Simulation summary

DFT (PBEsol) gives MgCdCu₄O₆ (Pmm2, orthorhombic) a formation energy of -1.0 eV/atom.